Computed values

At the r2SCAN level, FeRuTe4 (space group #10) (remark: without LO-TO splitting) shows a highest optical phonon frequency at Γ of 261 cm⁻¹.
According to r2SCAN, wurtzite BeS (space group P63mc) (at 300 K) has a κ_L of 120 W/m-K, an isotopically pure κ_ph of 130 W/m-K, a lattice thermal conductivity at a grain size of 100 nm of 47 W/m-K, a phonon thermal diffusivity of 57 mm²/s, a C_V per unit volume of 2.08 MJ/(m³ K) and a heat-capacity-weighted mean anharmonic linewidth relative to frequency (%) of 0.32.
According to r2SCAN, CaRuO4 (space group #2) has a shortest Ru–O bond length of 1.76 Å and a shortest Ca–O bond length of 2.39 Å.
According to r2SCAN, Li4(OH)3Br (space group #11) has a specific heat capacity at constant volume c_V (T = 298 K) of 1.14 J/(g K).